Computed values

[r2SCAN+rVV10] ZnMoN₂ in P6₃mc: shear modulus = 125 GPa, Young's modulus = 323 GPa
[DFT-r2SCAN] Mg₂MnIr₅B₂ in P4/mbm: shear modulus = 117 GPa, Young's modulus = 299 GPa
[DFT-PBEsol] Ti₈N₅ in P4̄m2: shear modulus = 114 GPa, Young's modulus = 291 GPa
[DFT-r2SCAN] TaMo₇ in Immm: shear modulus = 120 GPa, Young's modulus = 313 GPa